{"formula": "orthorhombic MgGeN₂", "case": "substitutional gold impurity at the magnesium site, substituted fraction x = 1/8", "xc": "r²SCAN+rVV10", "ΔE_sub [eV]": 5.70}